Calculations on a cell of 16 MgO formula units in the NaCl structure with 2 Ba substituting for Mg (one quasi-random cell, stress-free, space group Fmm2, pseudocubic axes a ≤ b ≤ c, single domain at 0 K and fixed strain) with GGA-PBEsol (remark: the same calculation in r2SCAN+rVV10 missed its lab check; the rock-salt cell is partly reconstructed; r2SCAN+rVV10 misses the rise in permittivity seen in real (Be,Mg)O films) yield a smallest principal component of the static permittivity tensor of 10.6, a second-largest eigenvalue of the total (electronic + ionic) dielectric tensor of 12.1 and a largest principal static dielectric constant of 14.6.